[LDA] GaAlAsSb (P3m1), +1.6% biaxial strain in the (0001) plane, other dimensions held: calculated lowest direct bandgap = 0.207 eV